Calculated properties

1. OsNiF6 (space group R-3, no. 148): r2SCAN (remark: doubtful) mean distance to the nearest neighbour 1.961 Å, mean distance from the Os site to its 6 nearest neighbours 1.957 Å
2. Ca3Al3Sn2TaO14 (space group P321, no. 150): r2SCAN0 calculated band gap 5.93 eV